We ran r2SCAN+rVV10 on RbBF4 (I-4, No. 82) and found that its calculated band gap is 9.08 eV.
When FrRbGaF5 (Pmmm, No. 47) is calculated with r²SCAN, the magnetic moment per atom is 0.00 Bohr magnetons per atom.
We ran r²SCAN on Zr2TeBr6 (C2/m, No. 12) and found that its mass density is 4.18 g/cm3, its formation energy with respect to competing phases is 22 meV/atom and its cohesive energy (E_coh) is 3.90 eV/atom.
We ran r²SCAN on BaLaMnFeO6 (I-4) and found that its calculated minimum direct energy gap is 1.58 eV.
We ran HSE on Li5BiO5 (C2/m, No. 12) and found that its calculated minimum direct energy gap is 3.56 eV.
We ran r²SCAN on Th2PtSi3 (P6/mmm, No. 191) and found that its calculated band gap is 0.00 eV.
When PtCuBe2 (P4/mmm, No. 123) is calculated with r²SCAN, the mass density is 10.89 g/cm3, the cohesive energy (E_coh) is 4.72 eV/atom and the N(EF) is 0.232 per eV per atom.
When Li4Fe5(PO4)6 (P1, No. 1) is calculated with r2SCAN+U, the mass density is 3.26 g/cm3 and the formation energy with respect to competing phases is 28 meV/atom.
We ran r²SCAN on CaYRh2O6 (Amm2) and found that its magnetic moment per atom is 0.00 Bohr magnetons per atom.
We ran HSE on Pb2ZnF6 (Imm2, No. 44) and found that its average volume per atom is 14.8 A^3/atom.
When CsPaF6 (Cmme, No. 67) is calculated with GGA-PBEsol, the mass density is 5.08 g/cm3.
When MoI3 (P6_3/mcm, No. 193) is calculated with r2SCAN+U+rVV10, the maximum magnetic moment on an individual atom is 2.47 μB, the spontaneous magnetization is 0.00 T and the energy of the lowest non-ferromagnetic order relative to the ferromagnetic state is -91.7 meV per magnetic atom.
We ran r²SCAN on Hf4CoP (P4/nbm) and found that its E_form is -0.64 eV/atom.
We ran r²SCAN on MnCuGe (R3m, No. 160) and found that its maximum magnetic moment on an individual atom is 3.94 μB, its spontaneous magnetization is 0.97 T, its absolute value of the spin polarization at EF is 57 % and its energy of the lowest non-ferromagnetic order relative to the ferromagnetic state is 5 meV per magnetic atom.
Experiment gives V2O3 (karelianite, R-3c) a formation enthalpy of -1226 kJ/mol (298 K). We ran r²SCAN on V2O3 (C2/c) and found that its E_form is -2.65 eV/atom.
When 2H-GeH is calculated with r²SCAN, the magnetic moment per atom is 0.00 Bohr magnetons per atom.